## tetragonal Be1 Cd3 S4 (I-42m)
GGA-PBEsol results
computed largest spacing between adjacent energy levels near the Fermi level: 1.631 eV
computed energy gap between occupied and unoccupied states: 1.631 eV

## orthorhombic barium peroxide (BaO2) (Cmce), S(O) (site 1 of 2), 1 in 16
HSE results
computed largest spacing between adjacent energy levels near the Fermi level: 4.149 eV
computed energy gap between occupied and unoccupied states: 4.149 eV

## monoclinic Ca5 Mg1 S6 (C2/m), In(Ca) (site 1 of 3), 20% In
TM results
remark: doubtful: the moment doesn't fit the electron count, so bands are partly filled on this k-mesh
computed largest spacing between adjacent energy levels near the Fermi level: 1.494 eV
computed energy gap between occupied and unoccupied states: 0.000 eV

## Ga3AlBAs5 (Imm2), Pb substituting for Al, 1 in 5
HSE results
remark: doubtful: the k-mesh, or the interpolation on it, may be too coarse
computed largest spacing between adjacent energy levels near the Fermi level: 1.083 eV

## orthorhombic nickel selenite (NiSeO3) (Pnma), neutral V(Ni), 40-atom cell
HSE results
remark: not the ground state
computed largest spacing between adjacent energy levels near the Fermi level: 1.348 eV
computed energy gap between occupied and unoccupied states: 0.951 eV
total spin magnetic moment of the cell: 12 μB
maximum spin magnetic moment on a single atom: 1.767 μB

## tetragonal ordered Sr0.5Ca0.5Te2 (P4/nbm), neutral Ca(Te), 24-atom cell
r²SCAN results
computed largest spacing between adjacent energy levels near the Fermi level: 0.588 eV
computed energy gap between occupied and unoccupied states: 0.588 eV

## orthorhombic As1 Ga6 N3 P2 (C222)
GGA-PBEsol results
computed largest spacing between adjacent energy levels near the Fermi level: 0.674 eV
computed energy gap between occupied and unoccupied states: 0.674 eV

## Mo3 S2 Se4, As(S) (site 2 of 2) in a sheet, 25% As
BLYP results
computed largest spacing between adjacent energy levels near the Fermi level: 1.349 eV
computed energy gap between occupied and unoccupied states: 0.000 eV

## trigonal Al5 N6 Sc1 (P31m), neutral O(i), 36-atom cell
SCAN results
computed largest spacing between adjacent energy levels near the Fermi level: 3.710 eV
computed energy gap between occupied and unoccupied states: 3.710 eV

## BaCaCdSb2 (Cmc21), neutral Sb-on-Cd antisite, 30-atom cell
DD-RSH-CAM results
computed largest spacing between adjacent energy levels near the Fermi level: 0.295 eV
computed energy gap between occupied and unoccupied states: 0.295 eV
total spin magnetic moment of the cell: 1 μB
maximum spin magnetic moment on a single atom: 0.147 μB

## triclinic Cl1 Lu1 O4 W1 (P-1), F(Cl), 1 in 4
HISS results
computed largest spacing between adjacent energy levels near the Fermi level: 5.448 eV
computed energy gap between occupied and unoccupied states: 5.448 eV

## triclinic Ag2 Cd1 Ga2 S8 Zn3 (P1), Au(Zn) (site 3 of 3), 1 in 6
HSE results
remark: doubtful: the cells may be in different spin or electronic states, so their differences needn't come from the stated change
computed largest spacing between adjacent energy levels near the Fermi level: 1.991 eV
computed energy gap between occupied and unoccupied states: 0.000 eV